First-principles data

Within PBEsol, BaO6SrTi2 in P4/mmm (+2.4% [100] uniaxial strain) is found to have a directional harmonic mean hole mass ⟨1/m_h*⟩⁻¹ of 1.152 m_0, a total energy per atom referenced to zero strain of 6.176 meV/atom and a uniaxial normal stress (compression negative) of 6.694 GPa.

Ge2O8SiSn in Imm2 (pressure: 4 GPa) was studied in rSCAN, where its directional harmonic mean hole mass ⟨1/m_h*⟩⁻¹ equals 1.321 m_0.